Relaxed structures from a DFT study of N on O's site near the interface of amorphous HfO2 on amorphous InGaZn4O7

They can include metastable forms and reference structures, such as a clean host or a free molecule. Learned potentials proposed many of the starting structures, and made any amorphous part.

A periodic cell (Ga11Hf40In11NO156Zn44, charge +1), relaxed in r2SCAN:
263
Lattice="11 0 0 0 11 0 0 0 26.5684" pbc="T T T"
O 3.22 6.513 0.384
O 0.264 6.823 0.769
O 6.624 8.885 0.799
In 1.706 2.312 0.92
O 9.815 9.37 0.971
Zn 7.411 7.115 1.142
Zn 2.844 8.326 1.111
Zn 0.177 10.747 1.077
O 1.985 10.021 1.255
Zn 5.984 1.813 1.438
O 6.282 5.557 1.409
O 1.671 4.333 1.519
In 7.972 10.398 1.516
O 5.312 10.957 1.553
Zn 4.465 5.991 1.847
O 10.977 1.528 2.01
Zn 3.444 10.981 2.17
O 7.902 1.353 2.258
Zn 10.311 7.795 2.311
O 2.738 1.744 2.609
O 4.204 7.846 2.618
Zn 5.583 9.135 2.553
O 5.482 3.192 2.661
O 8.975 4.055 2.712
Zn 7.001 4.318 2.736
Ga 9.376 2.286 2.76
O 8.51 7.213 2.783
Zn 1.53 5.137 3.253
O 7.127 9.886 3.54
O 3.525 5.462 3.557
O 0.178 6.431 3.723
Zn 1.049 1.818 3.779
In 3.804 3.223 3.787
O 10.379 9.092 3.964
O 4.099 10.425 3.991
In 9.068 5.659 4.16
Zn 5.863 0.205 4.375
Ga 3.767 7.152 4.372
O 10.044 1.802 4.498
O 1.788 3.518 4.462
Zn 8.294 8.684 4.519
O 2.272 8.307 4.586
O 7.129 4.82 4.654
Zn 10.231 10.867 4.741
Ga 0.505 7.866 4.855
O 1.353 0.246 5.112
O 5.049 1.993 5.056
Ga 2.82 9.993 5.191
Zn 6.398 3.295 5.494
O 5.145 7.416 5.535
O 8.298 7.151 5.679
O 10.038 4.886 5.889
Zn 1.026 4.615 5.97
Zn 9.58 2.988 6.109
Zn 6.528 6.102 6.084
O 8.929 10.321 6.083
O 6.07 10.791 6.348
O 2.271 5.987 6.428
O 0.092 7.874 6.623
Ga 1.215 1.285 6.676
O 7.799 2.35 6.718
Zn 5.398 8.935 6.729
Zn 4.705 1.205 6.785
Ga 7.731 0.44 6.939
O 0.461 2.916 6.936
O 5.358 4.479 6.864
O 3.405 9.519 6.892
In 9.464 6.512 7.35
O 2.88 1.102 7.436
Zn 10.211 9.506 7.398
Zn 3.689 5.202 7.474
O 0.112 0.236 7.717
Zn 1.905 7.48 7.693
O 7.633 5.471 7.97
O 6.355 8.28 8.325
In 6.585 3.611 8.423
O 5.263 1.963 8.498
Ga 2.691 10.394 8.476
O 7.727 0.208 8.749
Zn 0.659 3.838 8.733
O 10.719 5.536 8.743
O 9.41 8.337 8.773
O 1.481 9.024 8.844
O 2.619 4.076 8.905
O 3.521 6.841 8.869
Zn 3.333 2.292 9.209
Zn 4.643 8.32 9.436
Ga 0.244 0.878 9.455
In 6.735 6.414 9.597
O 4.216 10.209 9.609
Zn 5.759 0.508 9.65
O 2.044 0.707 9.84
O 10.674 2.551 9.808
In 7.717 9.295 9.808
O 5.365 4.835 10.027
In 10.964 8.913 10.349
Zn 8.292 1.306 10.432
O 7.379 3.064 10.401
O 10.105 10.847 10.409
In 3.31 5.452 10.45
Ga 10.283 5.88 10.474
O 6.066 7.961 10.841
O 8.428 6.084 10.871
O 4.087 2.041 11.04
O 0.544 7.066 11.087
O 6.92 10.943 11.106
Zn 5.59 3.295 11.368
O 8.945 8.832 11.513
In 3.316 10.936 11.535
Zn 8.407 4.228 11.628
O 10.404 4.508 11.723
Zn 10.747 2.586 11.77
O 1.572 9.731 11.921
O 2.267 4.551 12.05
O 3.72 6.836 12.108
Zn 2.069 7.896 12.202
O 9.069 1.567 12.323
Zn 9.382 10.592 12.274
Zn 2.736 2.632 12.373
Zn 8.287 7.352 12.541
Ga 5.169 7.918 12.546
O 4.704 9.695 12.576
O 1.018 1.753 12.929
Zn 6.356 10.762 12.953
Zn 0.549 5.417 13.069
O 5.119 3.979 13.15
O 6.535 7.029 13.423
O 3.707 0.887 13.465
O 8.136 4.077 13.548
Zn 3.462 5.104 13.569
Zn 1.028 10.797 13.673
O 6.516 1.598 13.783
O 1.38 7.072 13.803
Ga 8.25 2.246 13.897
O 9.536 6.628 13.858
O 10.181 9.937 13.912
Zn 6.433 5.081 13.958
Zn 10.727 8.079 14.336
O 7.137 9.604 14.315
O 2.915 3.168 14.368
O 10.896 4.215 14.602
Zn 4.047 10.223 14.604
Hf 4.776 2.222 14.663
O 4.492 8.205 14.766
Hf 1.083 2.621 14.928
O 2.156 9.66 14.867
O 9.311 1.522 15.219
Hf 9.222 5.192 15.275
O 3.118 5.72 15.385
Hf 8.73 10.323 15.405
Hf 2.569 7.669 15.466
Hf 6.482 7.858 15.547
O 0.956 0.793 15.577
O 7.21 5.886 15.584
O 4.714 0.699 16.041
O 5.077 3.75 16.034
O 8.435 8.336 16.122
O 8.118 3.718 16.209
O 0.611 7.938 16.164
O 7.485 0.486 16.541
O 1.787 3.229 16.744
O 10.191 9.986 16.713
Hf 1.278 10.225 16.843
Hf 3.336 4.566 17.042
O 9.697 5.976 17.043
O 5.404 6.648 17.052
O 5.857 9.146 17.061
O 2.902 8.806 17.19
Hf 8.659 2.081 17.291
Hf 6.576 4.784 17.364
Hf 10.065 7.964 17.479
Hf 5.799 0.111 17.654
O 1.917 0.62 18.108
O 10.225 3.497 18.093
O 2.89 6.245 18.147
Hf 4.449 7.983 18.222
O 10.154 1.042 18.298
O 7.281 3.052 18.43
O 4.856 4.367 18.442
Hf 0.915 2.27 18.476
O 0.411 9.253 18.616
O 7.652 5.93 18.775
O 8.721 8.702 18.929
O 7.522 0.517 18.981
O 4.693 9.958 19.024
O 2.322 3.83 19.059
Hf 9.547 5.125 19.135
O 0.113 6.653 19.087
O 5.091 1.586 19.202
Hf 9.294 10.654 19.515
Hf 1.806 5.738 19.872
O 5.525 7.45 19.924
Hf 4.179 3.325 20.018
Hf 7.602 7.631 20.258
Hf 7.22 2.139 20.415
O 2.759 7.637 20.412
Hf 1.146 8.983 20.377
O 0.759 2.055 20.511
O 8.674 3.704 20.5
Hf 4.404 0.129 20.593
O 0.005 4.675 20.698
O 8.998 1.192 20.929
O 9.002 6.439 20.904
O 2.471 10.405 20.88
O 10.905 10.538 20.876
O 5.871 3.688 21.067
O 3.385 4.961 21.073
O 3.396 1.821 21.228
O 8.268 9.591 21.243
O 6.198 0.601 21.446
Hf 10.165 2.801 21.499
Hf 4.478 7.624 21.721
O 10.946 8.161 21.867
O 4.795 9.585 21.913
Hf 1.692 0.903 22.048
O 6.664 7.843 22.199
O 1.365 6.1 22.279
Hf 10.266 5.884 22.367
Hf 6.702 9.998 22.627
O 7.508 2.6 22.732
Hf 9.887 10.246 22.653
O 10.806 1.282 22.962
O 1.638 3.145 23.008
Hf 6.439 4.212 22.986
Hf 2.843 4.715 22.991
O 4.724 6.136 23.078
O 10.137 4.013 23.177
O 7.916 5.634 23.282
O 1.156 10.075 23.296
O 3.157 8.107 23.395
O 8.21 0.096 23.475
Hf 1.131 7.976 23.533
O 4.548 3.602 23.645
O 8.818 8.54 23.688
O 2.72 0.887 23.865
O 10.73 6.604 24.328
Hf 7.264 7.267 24.28
O 5.638 0.74 24.406
N 9.999 9.161 24.359
O 6.125 9.012 24.467
Hf 0.41 2.509 24.62
Hf 7.659 1.602 24.663
O 2.461 5.799 24.691
Hf 4.095 2.083 24.943
Zn 9.108 4.265 24.933
O 7.223 3.727 24.997
Hf 4.014 7.127 25.026
O 9.481 2.143 25.159
Hf 2.19 10.421 25.268
O 5.801 6.328 25.407
O 1.249 8.568 25.514
O 2.297 3.082 25.651
O 10.923 4.199 25.744
Hf 10.187 7.904 25.934
O 3.867 8.978 25.934
O 0.854 0.812 25.976
O 8.411 6.974 25.975
Hf 5.519 10.325 26.03
O 3.705 0.478 26.187
O 7.328 0.366 26.292
Zn 6.042 4.53 26.336
O 5.192 2.792 26.467
Hf 1.372 5.404 26.45

A periodic cell (Ga11Hf40In11NO156Zn44, charge -1), relaxed in r2SCAN:
263
Lattice="11 0 0 0 11 0 0 0 26.5684" pbc="T T T"
O 4.463 8.619 0.15
O 0.022 7.206 0.562
O 2.961 6.531 0.652
In 1.392 2.61 0.877
O 6.826 8.986 0.89
O 9.709 9.539 0.9
Zn 7.372 7.114 1.07
O 1.905 10.056 1.131
Zn 0.059 10.87 1.124
O 6.169 5.581 1.318
Zn 5.908 1.823 1.39
Zn 2.889 8.414 1.382
O 1.282 4.563 1.496
In 7.973 10.55 1.598
O 5.218 10.992 1.558
Zn 4.409 6.047 1.946
Zn 3.347 0.129 2.057
O 10.818 1.611 2.109
Zn 10.143 7.936 2.156
O 7.768 1.464 2.361
Zn 5.558 9.129 2.437
O 2.585 1.881 2.47
O 5.375 3.26 2.562
O 8.873 4.148 2.7
Zn 6.892 4.399 2.702
Ga 9.254 2.386 2.846
O 8.416 7.268 2.786
O 4.216 7.85 2.859
Zn 1.467 5.228 3.244
O 3.45 5.457 3.615
O 7.024 9.952 3.581
In 3.716 3.233 3.721
O 0.087 6.526 3.677
Zn 0.974 1.871 3.752
O 10.254 9.209 3.905
O 3.91 10.637 3.961
In 9.022 5.729 4.136
Zn 5.735 0.234 4.332
Zn 8.188 8.695 4.444
O 1.709 3.558 4.452
O 9.918 1.901 4.576
O 7.061 4.898 4.634
Ga 3.626 7.099 4.568
O 2.168 8.379 4.561
Zn 10.108 10.961 4.742
Ga 0.378 7.981 4.774
O 5.001 2.076 5.02
O 1.234 0.319 5.103
Ga 2.714 10.061 5.161
Zn 6.335 3.375 5.476
O 8.253 7.215 5.678
O 5.034 7.405 5.707
Zn 1.017 4.706 5.934
O 10.018 4.976 5.882
Zn 9.528 3.09 6.149
Zn 6.504 6.157 6.109
O 8.866 10.401 6.118
O 2.336 6.105 6.297
O 5.98 10.858 6.354
O 0.061 7.959 6.577
Ga 1.154 1.366 6.658
O 7.733 2.434 6.749
Zn 4.649 1.311 6.753
Zn 5.35 9.002 6.753
Ga 7.652 0.51 6.939
O 0.439 3.014 6.941
O 5.328 4.517 6.883
O 3.287 9.522 6.868
In 9.445 6.592 7.339
O 2.83 1.147 7.401
Zn 10.17 9.582 7.384
Zn 3.685 5.31 7.478
Zn 1.959 7.656 7.564
O 0.075 0.313 7.72
O 7.609 5.537 7.973
O 6.332 8.35 8.348
In 6.563 3.656 8.42
O 5.216 2.016 8.49
Ga 2.656 10.465 8.463
Zn 0.635 3.894 8.738
O 10.675 5.579 8.735
O 7.678 0.269 8.751
O 3.485 6.903 8.85
O 9.388 8.395 8.761
O 1.446 9.096 8.827
O 2.598 4.148 8.887
Zn 3.308 2.36 9.21
Ga 0.228 0.929 9.46
Zn 4.627 8.356 9.47
Zn 5.731 0.557 9.634
In 6.729 6.461 9.622
O 4.188 10.252 9.586
O 2.034 0.773 9.834
O 10.664 2.601 9.82
In 7.691 9.346 9.815
O 5.344 4.886 10.028
In 10.948 8.945 10.328
O 7.363 3.11 10.4
O 10.092 10.88 10.4
Zn 8.261 1.343 10.451
In 3.288 5.51 10.451
Ga 10.275 5.916 10.475
O 8.425 6.113 10.882
O 6.048 7.997 10.867
O 4.081 2.083 11.029
O 0.54 7.106 11.071
O 6.888 10.985 11.102
Zn 5.574 3.344 11.368
O 8.937 8.862 11.504
In 3.325 10.969 11.533
Zn 8.408 4.257 11.639
O 10.41 4.543 11.718
Zn 10.747 2.619 11.788
O 1.579 9.773 11.908
O 2.283 4.577 12.06
O 3.712 6.89 12.078
Zn 2.06 7.937 12.199
O 9.07 1.579 12.319
Zn 9.413 10.613 12.278
Zn 2.735 2.648 12.385
Zn 8.31 7.385 12.565
Ga 5.162 7.934 12.611
O 4.717 9.729 12.58
O 1.016 1.788 12.937
Zn 6.383 10.768 12.964
Zn 0.545 5.431 13.084
O 5.126 3.994 13.159
O 3.706 0.916 13.45
O 6.561 7 13.412
O 8.157 4.072 13.549
Zn 3.458 5.089 13.609
Zn 1.053 10.816 13.691
O 6.535 1.604 13.792
O 1.407 7.076 13.792
Ga 8.273 2.247 13.917
O 9.57 6.622 13.861
O 10.219 9.92 13.888
Zn 6.462 5.064 13.975
O 7.198 9.564 14.267
O 2.927 3.173 14.377
Zn 10.757 8.071 14.376
O 10.913 4.213 14.599
Zn 4.074 10.237 14.604
Hf 4.791 2.218 14.677
O 4.538 8.174 14.692
O 2.197 9.656 14.86
Hf 1.11 2.635 14.97
O 9.36 1.502 15.204
Hf 9.259 5.2 15.318
O 3.129 5.715 15.422
Hf 8.774 10.271 15.398
O 1.002 0.782 15.548
Hf 2.607 7.672 15.451
Hf 6.53 7.822 15.543
O 7.254 5.854 15.6
O 4.754 0.665 16.011
O 5.088 3.731 16.04
O 8.486 8.304 16.109
O 8.179 3.69 16.209
O 0.677 7.894 16.176
O 7.527 0.444 16.494
O 10.274 9.939 16.662
O 1.806 3.281 16.777
Hf 1.33 10.239 16.879
O 5.4 6.588 17.018
O 5.883 9.106 16.992
Hf 3.376 4.584 17.114
O 9.797 5.978 17.059
O 2.946 8.788 17.178
Hf 8.715 2.018 17.272
Hf 6.612 4.709 17.386
Hf 10.16 7.957 17.524
Hf 5.858 0.068 17.651
O 1.962 0.709 18.012
O 10.241 3.478 18.074
O 2.955 6.224 18.235
Hf 4.484 7.92 18.215
O 10.2 0.997 18.283
O 7.266 2.917 18.366
Hf 0.916 2.287 18.508
O 4.89 4.281 18.497
O 7.711 5.813 18.709
O 0.411 9.315 18.696
O 7.559 0.393 18.94
O 8.765 8.67 18.895
O 4.809 9.872 18.987
O 5.077 1.505 19.187
O 2.337 3.811 19.166
Hf 9.591 5.104 19.164
O 0.192 6.674 19.153
Hf 9.386 10.591 19.583
O 5.665 7.399 19.832
Hf 1.845 5.699 20.015
Hf 4.196 3.245 20.101
Hf 7.253 2.033 20.346
Hf 7.683 7.697 20.294
O 8.678 3.667 20.428
O 2.433 10.494 20.378
O 0.712 2.013 20.518
O 2.822 7.588 20.468
Hf 1.218 8.917 20.492
Hf 4.405 0.009 20.551
O 10.994 4.67 20.744
O 9.024 1.158 20.83
O 8.999 6.401 20.918
O 5.907 3.451 21.102
O 10.879 10.41 21.052
O 3.55 5.007 21.151
O 8.313 9.544 21.233
O 3.413 1.695 21.296
O 6.218 0.533 21.409
Hf 10.091 2.755 21.555
Hf 4.706 7.406 21.671
Hf 1.643 0.722 21.897
O 4.735 9.465 21.873
O 10.901 8 22.042
O 6.729 7.986 22.161
O 1.418 6.026 22.31
Hf 10.265 5.909 22.438
O 5.732 5.895 22.621
O 1.815 9.609 22.561
O 7.819 2.529 22.668
Hf 6.631 10.045 22.696
O 10.872 1.213 22.919
Hf 9.931 9.88 22.877
O 1.825 3.25 23.031
Hf 6.554 4.1 22.975
Hf 2.982 4.76 23.127
O 10.35 3.951 23.207
O 3.543 7.244 23.33
O 8.296 5.504 23.417
Hf 1.489 7.864 23.482
O 4.645 3.534 23.648
O 8.303 10.901 23.56
O 8.823 8.319 23.799
O 2.271 0.863 23.923
Hf 7.153 7.088 24.106
O 5.741 0.591 24.213
Hf 0.555 2.457 24.502
O 10.981 6.69 24.518
O 6.044 8.887 24.491
Hf 7.756 1.536 24.624
N 0.041 9.583 24.607
Hf 4.043 1.923 24.848
Zn 9.173 4.168 24.882
O 2.534 5.64 24.917
O 7.218 3.611 24.971
O 9.548 2.113 25.079
O 5.647 6.12 25.241
O 2.334 8.475 25.242
Hf 3.955 7.174 25.44
Hf 1.845 10.455 25.382
O 2.409 2.875 25.64
Hf 9.918 8.15 25.597
O 0.012 4.101 25.783
O 3.765 0.125 25.873
O 8.232 6.995 25.902
Hf 5.606 10.204 26.032
O 0.727 0.98 26.175
O 7.289 0.441 26.33
O 5.136 2.636 26.348
Zn 5.93 4.425 26.251
Hf 1.101 5.692 26.378

A periodic cell (Ga11Hf40In11NO156Zn44, charge -1), relaxed in r2SCAN:
263
Lattice="11 0 0 0 11 0 0 0 26.5684" pbc="T T T"
O 4.484 8.592 0.072
O 10.998 7.164 0.573
O 2.984 6.495 0.655
O 9.607 9.566 0.719
In 1.331 2.53 0.934
O 6.792 8.982 0.96
Zn 7.382 7.13 1.103
O 2.078 9.979 1.098
O 6.187 5.584 1.294
Zn 5.873 1.853 1.442
Zn 2.99 8.361 1.437
O 1.321 4.532 1.487
O 5.257 0.003 1.553
In 7.978 10.55 1.66
Zn 4.421 5.967 1.969
Zn 3.36 0.104 2.079
O 10.782 1.808 2.148
Zn 10.156 8.114 2.105
O 7.735 1.504 2.334
O 2.603 1.846 2.498
O 5.304 3.335 2.531
Zn 5.568 9.15 2.526
O 8.818 4.201 2.707
Zn 6.861 4.418 2.722
O 8.462 7.336 2.777
Ga 9.223 2.441 2.853
O 4.28 7.796 2.877
Zn 1.45 5.198 3.242
O 3.431 5.443 3.631
O 7.053 9.987 3.624
Zn 0.931 1.86 3.727
In 3.683 3.217 3.742
O 0.103 6.496 3.709
O 10.271 9.208 3.893
O 3.965 10.588 3.966
In 9.025 5.771 4.122
Zn 5.759 0.269 4.359
O 1.689 3.536 4.472
O 2.186 8.375 4.545
Zn 8.222 8.726 4.485
O 9.826 1.89 4.606
O 7.046 4.928 4.646
Ga 3.625 7.076 4.588
Zn 10.108 10.972 4.704
Ga 0.396 7.971 4.759
O 5.017 2.084 5.017
O 1.246 0.322 5.094
Ga 2.722 10.061 5.148
Zn 6.338 3.398 5.489
O 8.255 7.227 5.687
O 5.027 7.402 5.731
Zn 0.999 4.715 5.926
O 10.002 4.982 5.885
Zn 6.507 6.17 6.128
O 8.874 10.39 6.107
Zn 9.516 3.099 6.15
O 2.339 6.105 6.298
O 5.987 10.867 6.373
Ga 1.157 1.376 6.643
O 0.073 7.962 6.566
Zn 4.657 1.325 6.759
O 7.718 2.441 6.772
Zn 5.347 9.011 6.754
Ga 7.67 0.512 6.935
O 0.431 3.015 6.947
O 5.322 4.509 6.899
O 3.286 9.53 6.862
In 9.453 6.59 7.336
O 2.833 1.158 7.396
Zn 10.185 9.581 7.368
Zn 3.681 5.306 7.483
Zn 1.963 7.657 7.559
O 0.093 0.308 7.713
O 7.608 5.539 7.976
O 6.337 8.352 8.35
In 6.568 3.65 8.426
O 5.215 2.014 8.504
Ga 2.658 10.47 8.454
O 7.697 0.267 8.749
Zn 0.631 3.888 8.737
O 10.677 5.577 8.738
O 9.401 8.396 8.754
O 1.46 9.091 8.829
O 2.595 4.146 8.898
O 3.488 6.898 8.856
Zn 3.308 2.357 9.213
Ga 0.232 0.924 9.452
Zn 4.63 8.355 9.463
Zn 5.744 0.542 9.62
In 6.728 6.455 9.625
O 4.191 10.251 9.581
O 2.038 0.771 9.832
O 10.662 2.593 9.824
In 7.703 9.341 9.805
O 5.347 4.88 10.041
In 10.956 8.938 10.316
Zn 8.269 1.337 10.448
O 7.367 3.102 10.408
O 10.104 10.873 10.399
In 3.291 5.504 10.455
Ga 10.278 5.91 10.478
O 8.427 6.104 10.886
O 6.047 7.99 10.867
O 4.075 2.08 11.038
O 0.542 7.102 11.074
O 6.895 10.976 11.096
Zn 5.576 3.333 11.368
O 8.941 8.853 11.5
In 3.334 10.965 11.527
Zn 8.414 4.247 11.642
O 10.415 4.534 11.72
Zn 10.753 2.607 11.788
O 1.589 9.769 11.911
O 2.285 4.571 12.071
O 3.714 6.878 12.088
Zn 2.063 7.931 12.195
O 9.076 1.566 12.322
Zn 9.422 10.601 12.273
Zn 2.733 2.641 12.391
Zn 8.314 7.376 12.561
Ga 5.166 7.925 12.605
O 4.721 9.721 12.582
O 1.017 1.781 12.949
Zn 6.392 10.755 12.957
Zn 0.559 5.415 13.08
O 5.132 3.98 13.166
O 6.564 6.989 13.411
O 3.71 0.906 13.455
O 8.167 4.057 13.555
Zn 3.467 5.079 13.615
Zn 1.06 10.81 13.69
O 6.541 1.589 13.795
O 1.408 7.068 13.789
Ga 8.28 2.231 13.918
O 9.569 6.61 13.861
O 10.226 9.912 13.888
Zn 6.471 5.052 13.971
O 7.204 9.551 14.265
O 2.934 3.164 14.385
Zn 10.756 8.059 14.368
O 10.925 4.204 14.604
Zn 4.079 10.227 14.598
Hf 4.798 2.208 14.677
O 4.542 8.163 14.694
O 2.2 9.65 14.862
Hf 1.118 2.624 14.98
O 9.366 1.489 15.21
Hf 9.266 5.184 15.312
O 3.131 5.704 15.432
Hf 2.609 7.662 15.438
Hf 8.78 10.259 15.395
Hf 6.539 7.807 15.532
O 1.005 0.772 15.561
O 7.261 5.838 15.598
O 4.76 0.654 16.014
O 5.098 3.72 16.046
O 8.493 8.287 16.102
O 8.19 3.676 16.219
O 0.679 7.883 16.173
O 7.532 0.432 16.494
O 10.273 9.924 16.666
O 1.819 3.26 16.79
Hf 1.329 10.22 16.876
O 5.412 6.57 17.012
O 5.89 9.093 16.984
Hf 3.384 4.572 17.123
O 9.798 5.955 17.061
O 2.945 8.765 17.174
Hf 8.725 2 17.28
Hf 6.621 4.695 17.384
Hf 10.162 7.933 17.517
Hf 5.862 0.055 17.645
O 1.977 0.673 18.028
O 10.255 3.451 18.096
Hf 4.495 7.91 18.194
O 10.214 0.975 18.287
O 2.972 6.208 18.257
O 7.287 2.916 18.381
Hf 0.934 2.254 18.52
O 4.902 4.263 18.5
O 7.716 5.811 18.722
O 0.41 9.289 18.696
O 7.572 0.39 18.935
O 8.764 8.65 18.884
O 4.813 9.856 18.982
O 5.082 1.489 19.185
O 2.349 3.789 19.173
Hf 9.597 5.08 19.171
O 0.197 6.64 19.155
Hf 9.389 10.568 19.578
O 5.655 7.379 19.82
Hf 1.849 5.673 20.027
Hf 4.205 3.223 20.1
Hf 7.686 7.655 20.268
Hf 7.267 2.02 20.351
O 2.448 10.453 20.426
O 0.753 1.979 20.534
O 8.688 3.655 20.461
O 2.8 7.566 20.512
Hf 1.206 8.899 20.494
Hf 4.418 10.991 20.551
O 9.04 1.146 20.827
O 0.003 4.637 20.756
O 9.016 6.382 20.911
O 10.865 10.382 21.05
O 5.919 3.445 21.098
O 3.564 4.986 21.146
O 8.318 9.514 21.221
O 3.436 1.67 21.313
O 6.232 0.506 21.398
Hf 10.131 2.719 21.547
Hf 4.706 7.395 21.651
O 4.74 9.444 21.88
Hf 1.679 0.682 21.958
O 10.906 7.948 22.048
O 6.736 7.947 22.137
O 1.432 5.969 22.312
Hf 10.26 5.875 22.441
O 5.707 5.875 22.603
O 1.718 9.585 22.598
O 7.787 2.49 22.669
Hf 6.667 10.004 22.67
O 10.909 1.21 22.927
Hf 9.95 9.839 22.876
Hf 6.572 4.106 22.956
O 1.893 3.228 23.074
Hf 3.042 4.754 23.131
O 10.346 3.889 23.233
O 3.548 7.209 23.329
O 8.297 5.491 23.384
Hf 1.516 7.79 23.459
O 8.322 10.895 23.515
O 4.693 3.514 23.668
O 8.844 8.278 23.779
O 2.296 0.822 23.975
Hf 7.149 7.074 24.097
O 5.78 0.564 24.209
Hf 0.629 2.432 24.509
O 10.985 6.675 24.492
O 6.116 8.883 24.475
Hf 7.655 1.525 24.571
N 10.926 9.707 24.731
Hf 4.02 1.908 24.856
Zn 9.206 4.146 24.903
O 2.517 5.599 24.915
O 7.314 3.608 24.973
O 9.548 1.868 25.148
O 5.635 6.078 25.205
O 2.252 8.4 25.241
Hf 3.942 7.125 25.447
Hf 9.892 8.092 25.616
Hf 1.91 10.383 25.63
O 2.437 2.852 25.706
O 10.99 4.055 25.777
O 3.824 0.114 25.871
O 8.201 6.976 25.899
Zn 9.984 0.088 25.962
Hf 5.658 10.169 26.054
O 0.747 0.989 26.158
O 7.432 0.319 26.269
O 5.248 2.583 26.302
Zn 5.98 4.406 26.251
Hf 1.105 5.653 26.408
